Q: What does HSE06+D3(BJ) give for As substituting for S (site 3 of 5) in ZrTi4S10 (space group P-3m1) (1 in 30)?
A: The theoretical energy of the lowest unoccupied state relative to the highest occupied state is 0.000 eV.

Task: estimate the DFT-r2SCAN result for the (100) surface of Zr5In (space group Cmmm) (8.8 Å film).
Answer: mean distance to the closest neighbouring atom 3.042 Å, slab thickness between the outermost nuclei 6.928 Å and minimum interatomic distance 3.017 Å

Q: What does MS1 give for a V_N^0 center (site 1 of 2) in hexagonal Nb2CN (space group P-6m2) (48-atom supercell)?
A: The average DOS within approximately ±0.4 eV of the Fermi level is 0.461 states/eV per atom.

Task: estimate the DFT-PBEsol result for a Re_Fe center in CsCl-type FeSi (sublattice concentration 1/16).
Answer: substitution energy 1.27 eV

Task: estimate the MACE-MPA-0 (machine-learned potential) result for tetragonal Hg2Cd2MgSe5 (space group I-4m2).
Answer: Voigt–Reuss–Hill shear modulus 13.57 GPa, Young's modulus (Voigt–Reuss–Hill average) 36.49 GPa, elastic modulus C11 62.10 GPa, elastic modulus C12 21.36 GPa, elastic modulus C13 34.23 GPa and elastic modulus C33 48.03 GPa

Q: What does rVV10 give for a 2D sheet of orthorhombic CdPb3SSe3 (space group Imm2) (number of layers: 1) (remark: doubtful)?
A: The m_e* is 0.24 m_e.

Task: estimate the PET-OMat-S (machine-learned potential) result for La2Zn7Ag (space group Amm2).
Answer: bulk elastic modulus 65 GPa

Q: What does HSEsol give for cubic Al3V2 (space group P4132)?
A: The average DOS within approximately ±0.4 eV of the Fermi level is 0.476 states/eV per atom.

Q: What does DFT-r2SCAN give for rhombohedral Al4Co2Rh (space group R-3m)?
A: The volume per atom is 13.3 Å³ per atom.

Q: What does DFT-PBEsol give for a (110)-oriented tetragonal In4CuPd5 surface (space group P4/mmm) (9.1 Å thin film)?
A: The surface energy σ is 1.04 J m⁻².

Task: estimate the r2SCAN+SOC result for an Au_Zn center (site 3 of 3) in tetragonal Zn4PdCa2Si3 (space group P-4m2) (sublattice concentration 1/12).
Answer: average DOS within approximately ±0.4 eV of the Fermi level 0.298 states/eV per atom

Q: What does SCAN+rVV10 give for a (100)-oriented tetragonal AlIn2As2Sb surface (space group I-4m2) (10.8 Å thin film)?
A: The theoretical smallest direct gap is 0.728 eV.